{"formula": "zinc-blende CdS", "sg": "F-43m", "measured": "CdS (P63mc): hole mass 0.8 m_e (density-of-states)", "xc": "r2SCAN+rVV10", "smallest principal effective mass of holes [m_0]": 0.86, "m_h* along the heaviest direction [m_0]": 0.86, "depth of the highest opposite-spin valence state below the valence band maximum [eV]": 0.00, "splitting between the top two valence bands at the VBM [eV]": 0.00}